Relaxed structures from a DFT study of the reaction N-H* + B(NMe2)3 → N-B(NMe2)2* + HNMe2 (first ligand exchange) on β-Si3N4(0001) with 6.0 NH2 and 6.0 NH per nm²

They can include metastable forms, forms that only their symmetry keeps from distorting, and reference structures, such as a clean host or a free molecule. Many lattices were held, and may come from another functional. Learned potentials proposed many of the starting structures, and made any amorphous part.

A slab (1 B, 6 C, 63 H, 72 N and 45 Si atoms), relaxed in r2SCAN+rVV10 with the first 60 atoms held:
187
Lattice="13.1581 0 0 -6.5791 11.3953 0 0 0 27.5" pbc="T T F"
H 10.907 0.976 6
H 6.859 1.361 6
H 1.971 1.461 6
H 4.328 4.775 6
H 0.28 5.159 6
H 8.55 5.26 6
H -2.251 8.573 6
H 6.859 8.958 6
H 1.971 9.058 6
H 4.546 1.866 6.36
H -0.657 2.727 6.36
H 9.269 3.005 6.359
H -2.033 5.664 6.36
H 5.922 6.525 6.36
H 2.689 6.803 6.359
H 4.546 9.463 6.36
H -0.657 10.323 6.36
H -3.89 10.602 6.359
N 8.772 0 7.197
Si 10.487 0.212 7.197
Si 7.731 1.379 7.197
Si 1.52 2.207 7.197
N -0.203 2.392 7.197
N 4.609 2.426 7.197
N 8.752 2.779 7.197
N 2.193 3.798 7.197
Si 3.908 4.011 7.197
Si 1.152 5.177 7.197
Si 8.099 6.006 7.197
N -1.97 6.225 7.197
N 6.376 6.191 7.197
N 2.173 6.577 7.197
N -4.386 7.597 7.197
Si -2.672 7.809 7.197
Si 7.731 8.975 7.197
Si 1.52 9.804 7.197
N -0.203 9.989 7.197
N 4.609 10.023 7.197
N -4.406 10.375 7.197
N 4.386 0 8.649
N 10.985 1.02 8.649
N 1.97 1.372 8.649
N 6.783 1.406 8.649
Si 5.059 1.591 8.649
Si -1.152 2.42 8.649
Si 9.251 3.586 8.649
N -2.193 3.799 8.649
N 4.406 4.818 8.649
N 0.203 5.205 8.649
N 8.549 5.171 8.649
Si -1.52 5.389 8.649
Si 5.427 6.218 8.649
Si 2.672 7.384 8.649
N 4.386 7.597 8.649
N -2.173 8.617 8.649
N 1.97 8.969 8.649
N 6.782 9.003 8.649
Si 5.059 9.188 8.649
Si -1.152 10.017 8.649
Si -3.908 11.183 8.649
N 8.773 0 10.13
Si 10.494 0.2 10.101
Si 7.738 1.39 10.102
Si 1.507 2.208 10.102
N -0.218 2.391 10.094
N 4.618 2.413 10.095
N 8.76 2.793 10.095
N 2.194 3.798 10.131
Si 3.915 3.999 10.102
Si 1.16 5.188 10.099
Si 8.085 6.006 10.102
N -1.963 6.211 10.093
N 6.36 6.19 10.095
N 2.182 6.59 10.094
N -4.387 7.597 10.131
Si -2.666 7.797 10.1
Si 7.738 8.988 10.102
Si 1.506 9.805 10.1
N -0.218 9.99 10.094
N 4.618 10.01 10.094
N -4.399 10.39 10.094
N 0.215 5.215 11.549
N 4.387 0 11.648
N 10.992 1.004 11.554
N 1.953 1.376 11.556
N 6.795 1.419 11.556
Si 5.076 1.587 11.557
Si -1.162 2.409 11.555
Si 9.246 3.602 11.557
N -2.193 3.798 11.648
N 4.411 4.802 11.556
N 8.531 5.175 11.556
Si -1.504 5.386 11.554
Si 5.416 6.207 11.557
Si 2.667 7.4 11.556
N 4.386 7.598 11.649
N -2.169 8.602 11.551
N 1.955 8.974 11.552
N 6.794 9.019 11.556
Si 5.075 9.185 11.556
Si -1.162 10.005 11.555
Si -3.911 11.198 11.556
N -0.157 2.419 12.938
N 4.563 2.453 12.939
N 8.752 2.726 12.94
N 6.421 6.218 12.939
N -2.017 6.254 12.933
N 2.168 6.524 12.936
N -0.154 10.013 12.936
N 4.564 10.052 12.938
N -4.404 10.323 12.939
Si 10.478 0.229 13.017
Si 7.723 1.363 13.019
Si 1.538 2.208 13.019
Si 3.898 4.026 13.019
Si 1.144 5.157 13.01
Si 8.116 6.008 13.018
Si -2.685 7.825 13.012
Si 7.723 8.962 13.018
Si 1.541 9.808 13.013
N 8.774 0.002 13.18
N 2.194 3.797 13.182
N -4.388 7.598 13.179
H 4.142 1.819 13.62
H 9.513 2.675 13.619
H -0.494 3.109 13.612
H -2.426 5.622 13.623
H 2.919 6.484 13.627
H 6.086 6.903 13.618
H 4.139 9.416 13.615
H -3.641 10.272 13.617
H -0.497 10.685 13.624
N 10.915 1.137 14.424
N 6.72 1.286 14.426
N 2.101 1.377 14.427
N 4.337 4.93 14.426
N 0.127 5.08 14.401
N 8.678 5.177 14.427
N -2.238 8.733 14.411
N 6.721 8.889 14.425
N 2.112 8.973 14.414
H -0.51 5.852 14.549
H -1.251 8.905 14.547
H 1.792 0.423 14.559
H 11.897 1.341 14.551
H 6.052 2.034 14.559
H 8.37 4.222 14.553
H 5.319 5.139 14.552
H 1.763 8.037 14.574
H 6.048 9.632 14.557
H 10.491 0.804 15.28
H 7.217 1.074 15.282
H 2.037 1.912 15.284
H 3.915 4.597 15.284
H 0.6 4.838 15.261
H 8.604 5.709 15.285
H -2.667 8.418 15.272
H 7.216 8.678 15.283
H 2.091 9.516 15.267
H -1.732 4.894 16.304
H 1.884 6.053 16.357
H -2.21 6.592 16.36
H 3.097 7.332 16.379
H -1.367 10.286 16.423
H 0.343 9.848 16.475
C -1.825 5.768 16.962
C 2.381 6.779 17.001
C -0.569 9.901 17.072
H 0.381 4.211 17.454
N -0.542 6.124 17.53
H -3.026 8.751 17.523
B -0.014 7.462 17.563
N 1.41 7.676 17.589
N -0.908 8.59 17.582
H -2.572 5.517 17.733
H 2.602 9.433 17.65
H 2.964 6.232 17.761
H -0.42 10.639 17.877
C 0.106 5.003 18.171
C -2.199 8.57 18.23
C 2.032 8.76 18.313
H 1.008 5.327 18.69
H -2.368 7.612 18.72
H 1.282 9.35 18.839
H -0.562 4.539 18.911
H -2.261 9.359 18.995
H 2.743 8.373 19.058

A slab (1 B, 6 C, 63 H, 72 N and 45 Si atoms), relaxed in r2SCAN+rVV10 with the first 60 atoms held:
187
Lattice="13.1581 0 0 -6.5791 11.3953 0 0 0 27.5" pbc="T T F"
H 10.907 0.976 6
H 6.859 1.361 6
H 1.971 1.461 6
H 4.328 4.775 6
H 0.28 5.159 6
H 8.55 5.26 6
H -2.251 8.573 6
H 6.859 8.958 6
H 1.971 9.058 6
H 4.546 1.866 6.36
H -0.657 2.727 6.36
H 9.269 3.005 6.359
H -2.033 5.664 6.36
H 5.922 6.525 6.36
H 2.689 6.803 6.359
H 4.546 9.463 6.36
H -0.657 10.323 6.36
H -3.89 10.602 6.359
N 8.772 0 7.197
Si 10.487 0.212 7.197
Si 7.731 1.379 7.197
Si 1.52 2.207 7.197
N -0.203 2.392 7.197
N 4.609 2.426 7.197
N 8.752 2.779 7.197
N 2.193 3.798 7.197
Si 3.908 4.011 7.197
Si 1.152 5.177 7.197
Si 8.099 6.006 7.197
N -1.97 6.225 7.197
N 6.376 6.191 7.197
N 2.173 6.577 7.197
N -4.386 7.597 7.197
Si -2.672 7.809 7.197
Si 7.731 8.975 7.197
Si 1.52 9.804 7.197
N -0.203 9.989 7.197
N 4.609 10.023 7.197
N -4.406 10.375 7.197
N 4.386 0 8.649
N 10.985 1.02 8.649
N 1.97 1.372 8.649
N 6.783 1.406 8.649
Si 5.059 1.591 8.649
Si -1.152 2.42 8.649
Si 9.251 3.586 8.649
N -2.193 3.799 8.649
N 4.406 4.818 8.649
N 0.203 5.205 8.649
N 8.549 5.171 8.649
Si -1.52 5.389 8.649
Si 5.427 6.218 8.649
Si 2.672 7.384 8.649
N 4.386 7.597 8.649
N -2.173 8.617 8.649
N 1.97 8.969 8.649
N 6.782 9.003 8.649
Si 5.059 9.188 8.649
Si -1.152 10.017 8.649
Si -3.908 11.183 8.649
Si 10.491 0.2 10.1
Si 7.741 1.387 10.097
Si 1.505 2.208 10.101
N -0.219 2.392 10.095
N 4.612 2.412 10.089
N 8.763 2.79 10.091
N 2.191 3.8 10.132
Si 3.912 3.997 10.098
Si 1.159 5.192 10.102
Si 8.085 6.008 10.1
N -1.961 6.211 10.094
N 6.36 6.192 10.094
N 2.182 6.595 10.099
N -4.387 7.597 10.13
Si -2.665 7.796 10.1
Si 7.738 8.987 10.1
Si 1.505 9.798 10.115
N -0.22 9.983 10.096
N 4.615 10.008 10.095
N -4.402 10.389 10.093
N 2.193 11.389 10.127
N 6.793 1.422 11.54
Si 5.076 1.579 11.544
Si 9.25 3.603 11.55
N 10.99 1.001 11.553
N 1.948 1.374 11.554
Si -1.162 2.405 11.557
N -2.189 3.797 11.644
N 4.413 4.798 11.551
N 0.219 5.227 11.56
N 8.531 5.175 11.552
Si -1.503 5.384 11.556
Si 5.415 6.205 11.554
Si 2.665 7.403 11.564
N -2.171 8.596 11.556
N 1.932 8.968 11.59
N 6.793 9.019 11.555
Si 5.074 9.186 11.556
Si -1.169 10.004 11.553
Si -3.914 11.198 11.552
N -2.198 11.392 11.633
N 4.385 7.598 11.655
N -0.157 2.415 12.941
N 4.566 2.436 12.924
N 8.75 2.734 12.928
N -2.024 6.244 12.936
N 6.419 6.218 12.937
N -0.183 10.037 12.944
N 4.557 10.057 12.935
N -4.399 10.319 12.937
Si 10.458 0.233 13.013
Si 7.717 1.375 13.004
Si 1.539 2.207 13.017
Si 3.906 4.002 13.004
Si 1.15 5.157 13.021
Si 8.114 6.002 13.016
N 2.205 6.51 12.954
Si -2.689 7.816 13.014
Si 7.725 8.96 13.014
N 8.759 0.009 13.147
Si 1.507 9.825 13.058
N 2.199 3.796 13.176
N 8.765 7.593 13.179
H 4.174 1.805 13.623
H 9.502 2.682 13.616
H -0.497 3.093 13.625
H -2.443 5.609 13.617
H 3.005 6.369 13.576
H 6.086 6.901 13.618
H 4.181 9.428 13.64
H -3.636 10.263 13.614
H -0.53 10.729 13.61
H 2.015 7.979 14.334
N 10.884 1.125 14.427
N 6.746 1.298 14.416
N 2.116 1.376 14.417
N 4.371 4.881 14.414
N 0.142 5.087 14.422
N 8.672 5.171 14.423
N -2.237 8.711 14.421
N 6.715 8.904 14.418
H 1.82 0.416 14.529
H 5.357 5.083 14.519
H -0.524 5.839 14.542
H -1.244 8.887 14.509
N 1.957 8.982 14.503
H 6.082 9.684 14.545
H 11.859 1.328 14.595
H 6.12 2.054 14.649
H 8.369 4.215 14.552
H 4.139 7.701 15.059
H 7.25 0.922 15.211
H 10.393 0.845 15.267
H 2.02 1.893 15.281
H 3.977 4.506 15.267
H 0.645 4.905 15.282
H 8.605 5.702 15.281
H -2.621 8.346 15.284
H 7.217 8.7 15.273
B 2.231 9.403 15.854
H -0.353 10.003 15.884
C 3.922 7.549 16.116
H 3.399 6.587 16.22
N 1.585 10.577 16.448
H -5.766 11.156 16.376
H 4.884 7.455 16.638
N 3.142 8.64 16.657
C 0.158 10.504 16.706
H 6.293 0.107 16.805
H 12.518 0.694 16.807
H 5.367 9.807 16.945
H 8.645 1.087 17.204
C -6.493 11.365 17.181
C 8.85 0.024 17.409
H 7.683 8.894 17.358
H 3.352 11.26 17.362
H -0.066 9.959 17.641
N 5.983 10.179 17.664
H 0.632 0.435 18.008
C 3.02 8.555 18.104
C 6.914 9.162 18.11
H 2.84 7.514 18.406
H 6.376 8.253 18.389
H 2.177 9.147 18.455
H 1.962 11.236 18.451
H 3.925 8.908 18.617
H 7.448 9.521 18.996

A slab (1 B, 6 C, 63 H, 72 N and 45 Si atoms), relaxed in r2SCAN+rVV10 with the first 60 atoms held:
187
Lattice="13.1581 0 0 -6.5791 11.3953 0 0 0 27.5" pbc="T T F"
H 10.907 0.976 6
H 6.859 1.361 6
H 1.971 1.461 6
H 4.328 4.775 6
H 0.28 5.159 6
H 8.55 5.26 6
H -2.251 8.573 6
H 6.859 8.958 6
H 1.971 9.058 6
H 4.546 1.866 6.36
H -0.657 2.727 6.36
H 9.269 3.005 6.359
H -2.033 5.664 6.36
H 5.922 6.525 6.36
H 2.689 6.803 6.359
H 4.546 9.463 6.36
H -0.657 10.323 6.36
H -3.89 10.602 6.359
N 8.772 0 7.197
Si 10.487 0.212 7.197
Si 7.731 1.379 7.197
Si 1.52 2.207 7.197
N -0.203 2.392 7.197
N 4.609 2.426 7.197
N 8.752 2.779 7.197
N 2.193 3.798 7.197
Si 3.908 4.011 7.197
Si 1.152 5.177 7.197
Si 8.099 6.006 7.197
N -1.97 6.225 7.197
N 6.376 6.191 7.197
N 2.173 6.577 7.197
N -4.386 7.597 7.197
Si -2.672 7.809 7.197
Si 7.731 8.975 7.197
Si 1.52 9.804 7.197
N -0.203 9.989 7.197
N 4.609 10.023 7.197
N -4.406 10.375 7.197
N 4.386 0 8.649
N 10.985 1.02 8.649
N 1.97 1.372 8.649
N 6.783 1.406 8.649
Si 5.059 1.591 8.649
Si -1.152 2.42 8.649
Si 9.251 3.586 8.649
N -2.193 3.799 8.649
N 4.406 4.818 8.649
N 0.203 5.205 8.649
N 8.549 5.171 8.649
Si -1.52 5.389 8.649
Si 5.427 6.218 8.649
Si 2.672 7.384 8.649
N 4.386 7.597 8.649
N -2.173 8.617 8.649
N 1.97 8.969 8.649
N 6.782 9.003 8.649
Si 5.059 9.188 8.649
Si -1.152 10.017 8.649
Si -3.908 11.183 8.649
N 8.772 0 10.13
Si 10.493 0.2 10.1
Si 7.739 1.39 10.101
Si 1.506 2.207 10.101
N -0.219 2.392 10.094
N 4.617 2.413 10.094
N 8.759 2.793 10.094
N 2.193 3.798 10.133
Si 3.914 3.998 10.101
Si 1.159 5.189 10.101
Si 8.085 6.006 10.102
N -1.963 6.211 10.094
N 6.36 6.191 10.095
N 2.181 6.59 10.094
N -4.386 7.597 10.133
Si -2.665 7.797 10.102
Si 7.738 8.988 10.102
Si 1.506 9.805 10.1
N -0.219 9.988 10.094
N 4.619 10.01 10.094
N -4.398 10.389 10.094
N 10.991 1.002 11.552
N 1.953 1.375 11.555
N 6.795 1.419 11.553
Si 5.077 1.586 11.555
Si -1.165 2.407 11.555
Si 9.243 3.6 11.557
N 10.963 3.797 11.648
N 4.412 4.802 11.555
N 0.214 5.217 11.554
N 8.53 5.174 11.557
Si -1.506 5.384 11.555
Si 5.416 6.208 11.556
Si 2.667 7.401 11.555
N 4.386 7.599 11.648
N -2.167 8.599 11.556
N 1.952 8.973 11.552
N 6.795 9.018 11.557
Si 5.075 9.186 11.557
Si -1.161 10.004 11.556
Si -3.91 11.198 11.556
N -2.191 11.394 11.648
N -0.156 2.424 12.934
N 4.559 2.452 12.935
N 8.748 2.725 12.94
N -2.019 6.248 12.938
N 6.421 6.222 12.939
N 2.175 6.52 12.934
N -0.155 10.012 12.939
N 4.565 10.052 12.939
N -4.401 10.321 12.939
Si 10.476 0.23 13.018
Si 7.72 1.36 13.019
Si 1.537 2.21 13.015
Si 3.897 4.025 13.016
Si 1.145 5.16 13.014
Si 8.115 6.008 13.018
Si -2.681 7.822 13.018
Si 7.725 8.96 13.018
Si 1.541 9.804 13.018
N 8.772 0 13.181
N 2.193 3.798 13.181
N -4.386 7.597 13.185
H 4.142 1.819 13.619
H 9.516 2.666 13.611
H -0.495 3.103 13.617
H -2.443 5.614 13.618
H 2.933 6.475 13.616
H 6.083 6.904 13.619
H 4.13 9.417 13.611
H -3.641 10.272 13.619
H -0.489 10.704 13.612
N 10.913 1.146 14.408
N 6.711 1.28 14.412
N 2.094 1.376 14.425
N 4.34 4.924 14.425
N 0.143 5.094 14.423
N 8.674 5.17 14.425
N -2.233 8.724 14.425
N 6.719 8.895 14.425
N 2.112 8.968 14.41
H 1.78 0.422 14.547
H 8.364 4.212 14.535
H -0.526 5.843 14.545
H -1.249 8.933 14.536
H 6.045 9.643 14.534
H 11.889 1.363 14.556
H 6.038 2.018 14.564
H 5.323 5.129 14.551
H 1.808 8.017 14.56
H 10.421 0.925 15.266
H 7.151 0.963 15.268
H 2.001 1.908 15.281
H 3.916 4.59 15.281
H 0.651 4.909 15.279
H 8.578 5.692 15.286
H -2.64 8.38 15.286
H 7.22 8.718 15.286
H 2.17 9.506 15.267
H 4.16 8.932 16.24
H 8.249 2.399 16.343
H 9.933 2.922 16.261
H 0.386 9.729 16.347
H 4.549 10.652 16.303
H -0.903 10.933 16.286
C 9.17 2.486 16.92
C 4.173 9.815 16.892
C -0.141 10.481 16.934
N 7.354 0.101 17.42
N 9.602 1.187 17.402
H 11.703 1.489 17.361
H 6.038 1.765 17.425
H 2.078 8.111 17.387
N 2.84 10.091 17.394
B 2.213 11.39 17.409
H 9.002 3.197 17.744
H 4.887 9.612 17.707
H -0.669 9.975 17.758
C 6.656 1.165 18.111
C 10.888 1.263 18.066
C 2.28 8.944 18.079
H 11.117 0.326 18.571
H 7.36 1.827 18.612
H 1.353 9.21 18.583
H 10.881 2.062 18.821
H 2.984 8.571 18.837
H 5.981 0.748 18.873

A slab (1 B, 6 C, 63 H, 72 N and 45 Si atoms), relaxed in r2SCAN+rVV10 with the first 60 atoms held:
187
Lattice="13.1581 0 0 -6.5791 11.3953 0 0 0 27.5" pbc="T T F"
H 10.907 0.976 6
H 6.859 1.361 6
H 1.971 1.461 6
H 4.328 4.775 6
H 0.28 5.159 6
H 8.55 5.26 6
H -2.251 8.573 6
H 6.859 8.958 6
H 1.971 9.058 6
H 4.546 1.866 6.36
H -0.657 2.727 6.36
H 9.269 3.005 6.359
H -2.033 5.664 6.36
H 5.922 6.525 6.36
H 2.689 6.803 6.359
H 4.546 9.463 6.36
H -0.657 10.323 6.36
H -3.89 10.602 6.359
N 8.772 0 7.197
Si 10.487 0.212 7.197
Si 7.731 1.379 7.197
Si 1.52 2.207 7.197
N -0.203 2.392 7.197
N 4.609 2.426 7.197
N 8.752 2.779 7.197
N 2.193 3.798 7.197
Si 3.908 4.011 7.197
Si 1.152 5.177 7.197
Si 8.099 6.006 7.197
N -1.97 6.225 7.197
N 6.376 6.191 7.197
N 2.173 6.577 7.197
N -4.386 7.597 7.197
Si -2.672 7.809 7.197
Si 7.731 8.975 7.197
Si 1.52 9.804 7.197
N -0.203 9.989 7.197
N 4.609 10.023 7.197
N -4.406 10.375 7.197
N 4.386 0 8.649
N 10.985 1.02 8.649
N 1.97 1.372 8.649
N 6.783 1.406 8.649
Si 5.059 1.591 8.649
Si -1.152 2.42 8.649
Si 9.251 3.586 8.649
N -2.193 3.799 8.649
N 4.406 4.818 8.649
N 0.203 5.205 8.649
N 8.549 5.171 8.649
Si -1.52 5.389 8.649
Si 5.427 6.218 8.649
Si 2.672 7.384 8.649
N 4.386 7.597 8.649
N -2.173 8.617 8.649
N 1.97 8.969 8.649
N 6.782 9.003 8.649
Si 5.059 9.188 8.649
Si -1.152 10.017 8.649
Si -3.908 11.183 8.649
N 8.773 0 10.13
Si 10.494 0.2 10.101
Si 7.739 1.39 10.099
Si 1.505 2.207 10.102
N -0.219 2.391 10.095
N 4.616 2.413 10.093
N 8.761 2.792 10.094
N 2.192 3.798 10.132
Si 3.913 3.999 10.101
Si 1.159 5.189 10.101
Si 8.085 6.006 10.101
N -1.962 6.211 10.095
N 6.36 6.191 10.095
N 2.181 6.59 10.094
N -4.386 7.597 10.132
Si -2.665 7.797 10.101
Si 7.738 8.988 10.102
Si 1.506 9.805 10.101
N -0.219 9.988 10.093
N 4.618 10.01 10.094
N -4.398 10.389 10.094
N 6.795 1.421 11.549
N 4.387 -0.001 11.646
N 10.991 1.001 11.554
N 1.952 1.375 11.556
Si 5.076 1.586 11.553
Si -1.163 2.406 11.557
Si 9.245 3.6 11.556
N 10.964 3.796 11.648
N 4.41 4.803 11.555
N 0.214 5.217 11.555
N 8.531 5.174 11.556
Si -1.506 5.384 11.556
Si 5.415 6.208 11.556
Si 2.667 7.401 11.555
N 4.386 7.599 11.648
N -2.167 8.598 11.556
N 1.951 8.973 11.554
N 6.795 9.018 11.557
Si 5.074 9.186 11.557
Si -1.162 10.004 11.555
Si -3.911 11.198 11.556
N -0.155 2.419 12.938
N 4.556 2.453 12.93
N 8.749 2.725 12.938
N -2.019 6.249 12.939
N 6.421 6.218 12.939
N 2.176 6.519 12.934
N -0.158 10.015 12.939
N 4.563 10.051 12.94
N -4.403 10.321 12.939
Si 10.474 0.229 13.02
Si 7.719 1.361 13.015
Si 1.539 2.208 13.019
Si 3.896 4.026 13.015
Si 1.144 5.16 13.016
Si 8.116 6.008 13.017
Si -2.683 7.823 13.017
Si 7.723 8.96 13.018
Si 1.538 9.804 13.019
N 8.77 0 13.181
N 2.193 3.798 13.183
N -4.387 7.597 13.183
H 4.136 1.819 13.611
H 9.516 2.664 13.611
H -0.496 3.094 13.623
H -2.439 5.615 13.62
H 2.934 6.476 13.617
H 6.081 6.897 13.622
H 4.13 9.417 13.615
H -3.642 10.271 13.618
H -0.487 10.715 13.606
N 10.908 1.143 14.414
N 6.7 1.287 14.397
N 2.107 1.377 14.427
N 4.341 4.921 14.427
N 0.144 5.098 14.426
N 8.674 5.171 14.426
N -2.238 8.725 14.426
N 6.72 8.895 14.428
N 2.103 8.969 14.414
H 6.025 2.026 14.533
H 8.364 4.214 14.536
H -0.525 5.847 14.546
H -1.256 8.943 14.535
H 6.045 9.641 14.542
H 1.794 0.424 14.562
H 11.883 1.351 14.574
H 5.324 5.119 14.563
H 1.797 8.016 14.556
H 10.403 0.926 15.266
H 7.126 0.976 15.263
H 2.041 1.914 15.282
H 3.906 4.597 15.281
H 0.655 4.921 15.282
H 8.571 5.694 15.287
H -2.639 8.378 15.288
H 7.224 8.719 15.288
H 2.125 9.506 15.274
H 9.893 2.938 16.242
H -1.029 11.02 16.213
H 8.196 2.451 16.275
H 0.261 9.815 16.287
H 4.033 8.937 16.356
H 4.432 10.655 16.379
C 9.099 2.528 16.881
C -0.275 10.566 16.869
C 4.03 9.84 16.98
H 5.92 1.859 17.292
B 8.655 0.053 17.401
N 7.219 0.183 17.365
N 9.488 1.23 17.399
H 11.596 1.487 17.434
H 1.891 8.17 17.429
N 2.681 10.14 17.425
H 8.92 3.257 17.687
H -0.812 10.059 17.686
H 4.712 9.657 17.826
C 6.513 1.271 18.011
C 10.748 1.295 18.111
C 2.083 9.012 18.111
H 7.21 1.938 18.516
H 10.938 0.366 18.647
H 1.144 9.3 18.581
H 5.813 0.879 18.763
H 10.729 2.112 18.846
H 2.757 8.643 18.899

A slab (1 B, 6 C, 63 H, 72 N and 45 Si atoms), relaxed in r2SCAN+rVV10 with the first 60 atoms held:
187
Lattice="13.1581 0 0 -6.5791 11.3953 0 0 0 27.5" pbc="T T F"
H 10.907 0.976 6
H 6.859 1.361 6
H 1.971 1.461 6
H 4.328 4.775 6
H 0.28 5.159 6
H 8.55 5.26 6
H -2.251 8.573 6
H 6.859 8.958 6
H 1.971 9.058 6
H 4.546 1.866 6.36
H -0.657 2.727 6.36
H 9.269 3.005 6.359
H -2.033 5.664 6.36
H 5.922 6.525 6.36
H 2.689 6.803 6.359
H 4.546 9.463 6.36
H -0.657 10.323 6.36
H -3.89 10.602 6.359
N 8.772 0 7.197
Si 10.487 0.212 7.197
Si 7.731 1.379 7.197
Si 1.52 2.207 7.197
N -0.203 2.392 7.197
N 4.609 2.426 7.197
N 8.752 2.779 7.197
N 2.193 3.798 7.197
Si 3.908 4.011 7.197
Si 1.152 5.177 7.197
Si 8.099 6.006 7.197
N -1.97 6.225 7.197
N 6.376 6.191 7.197
N 2.173 6.577 7.197
N -4.386 7.597 7.197
Si -2.672 7.809 7.197
Si 7.731 8.975 7.197
Si 1.52 9.804 7.197
N -0.203 9.989 7.197
N 4.609 10.023 7.197
N -4.406 10.375 7.197
N 4.386 0 8.649
N 10.985 1.02 8.649
N 1.97 1.372 8.649
N 6.783 1.406 8.649
Si 5.059 1.591 8.649
Si -1.152 2.42 8.649
Si 9.251 3.586 8.649
N -2.193 3.799 8.649
N 4.406 4.818 8.649
N 0.203 5.205 8.649
N 8.549 5.171 8.649
Si -1.52 5.389 8.649
Si 5.427 6.218 8.649
Si 2.672 7.384 8.649
N 4.386 7.597 8.649
N -2.173 8.617 8.649
N 1.97 8.969 8.649
N 6.782 9.003 8.649
Si 5.059 9.188 8.649
Si -1.152 10.017 8.649
Si -3.908 11.183 8.649
N 8.772 0 10.131
Si 10.493 0.2 10.102
Si 7.739 1.39 10.101
Si 1.505 2.208 10.101
N -0.219 2.391 10.094
N 4.617 2.413 10.093
N 8.76 2.792 10.094
N 2.193 3.798 10.131
Si 3.914 3.998 10.101
Si 1.16 5.189 10.101
Si 8.085 6.006 10.101
N -1.962 6.211 10.094
N 6.36 6.19 10.095
N 2.181 6.591 10.095
N -4.386 7.597 10.132
Si -2.665 7.797 10.101
Si 7.738 8.987 10.101
Si 1.506 9.804 10.101
N -0.219 9.989 10.093
N 4.618 10.009 10.095
N -4.399 10.389 10.093
N 4.386 0 11.643
N 10.991 1.001 11.556
N 1.951 1.375 11.554
N 6.795 1.421 11.553
Si 5.075 1.586 11.553
Si -1.163 2.407 11.556
Si 9.247 3.602 11.556
N -2.192 3.799 11.648
N 4.412 4.8 11.555
N 0.216 5.216 11.554
N 8.532 5.175 11.555
Si -1.503 5.386 11.556
Si 5.416 6.206 11.557
Si 2.665 7.4 11.558
N -2.167 8.6 11.554
N 1.95 8.973 11.555
N 6.795 9.017 11.556
Si 5.074 9.183 11.557
Si -1.163 10.006 11.554
Si -3.912 11.198 11.554
N 4.385 7.596 11.652
N -0.158 2.417 12.938
N 4.556 2.448 12.933
N 8.755 2.724 12.937
N 6.424 6.218 12.939
N -2.011 6.253 12.939
N 2.17 6.521 12.94
N -0.16 10.018 12.937
N 4.56 10.047 12.939
N -4.402 10.322 12.936
Si 10.475 0.225 13.018
Si 7.722 1.363 13.016
Si 1.536 2.206 13.017
Si 3.896 4.021 13.014
Si 1.143 5.156 13.017
Si 8.12 6.007 13.017
Si -2.679 7.825 13.016
Si 7.727 8.96 13.016
Si 1.534 9.808 13.018
N 8.771 0.002 13.18
N 2.193 3.795 13.181
N -4.383 7.597 13.181
H 4.133 1.813 13.613
H 9.514 2.673 13.618
H -0.495 3.103 13.616
H -2.435 5.619 13.618
H 2.926 6.477 13.625
H 6.09 6.904 13.618
H 4.124 9.412 13.611
H -3.64 10.272 13.615
H -0.496 10.702 13.617
N 10.917 1.124 14.427
N 6.711 1.297 14.415
N 2.099 1.373 14.423
N 4.348 4.918 14.423
N 0.137 5.07 14.419
N 8.69 5.173 14.419
N -2.244 8.734 14.421
N 6.724 8.892 14.421
N 2.101 8.982 14.417
H 6.039 2.043 14.535
H 5.335 5.117 14.533
H 6.049 9.636 14.539
H 1.791 0.419 14.551
H 11.899 1.334 14.556
H 8.385 4.219 14.556
H -0.528 5.817 14.568
H 1.802 8.029 14.572
H -1.264 8.944 14.556
H 10.492 0.791 15.283
H 7.201 1.091 15.275
H 2.028 1.905 15.281
H 3.951 4.556 15.281
H 0.622 4.824 15.272
H 8.651 5.707 15.277
H -2.682 8.418 15.277
H 7.215 8.694 15.284
H 2.1 9.518 15.276
H 4.386 7.322 15.79
H 4.332 9.024 16.246
H 0.885 6.858 16.438
H -0.701 7.622 16.568
C 4.339 8.01 16.645
H 8.73 0.511 16.7
H 2.884 5.708 17.016
H 0.744 10.855 16.964
C 0.174 7.285 17.145
H 5.259 7.874 17.237
N 3.151 7.769 17.438
C 1.656 11.238 17.425
H 4.403 11.12 17.516
B 2.154 8.763 17.702
H -0.17 6.485 17.821
N 2.531 10.151 17.789
C 3.035 6.395 17.865
N 0.776 8.387 17.857
H -0.967 9.563 18.147
H 7.953 0.468 18.288
C 3.811 10.601 18.287
H 3.952 6.073 18.381
H 2.199 6.279 18.555
C -0.155 9.082 18.716
H 4.393 9.754 18.651
H 3.675 11.306 19.121
H 0.362 9.849 19.293
H -0.624 8.383 19.423
